{"formula": "the gas-phase abstraction NbCl5 + GeH3 → NbCl4 + GeH3Cl", "xc": "ωB97X-D3(BJ)", "distance between the Nb and Cl atoms of the reacting bond in the first reactant [angstrom]": 2.30, "MBO(Nb–Cl) for the reacting bond in the first reactant": 1.13, "first reactant's Hirshfeld charge on niobium [e]": 0.74}